First-principles data

r2SCAN meta-GGA run on H-containing Si vacancy near the interface of Si2N2O on (001) Si, in the silicon, 3.5 Å away from interface 1 (remark: one site in one model; a nearby site is lower; a lower state of another sort isn't counted; a broken-symmetry spin state; not checked against measurements) finished: energy released on capture of an interstitial H atom from 8.4 Å inside the Si (E_C − E_F = 0 in Si) = 2.36 eV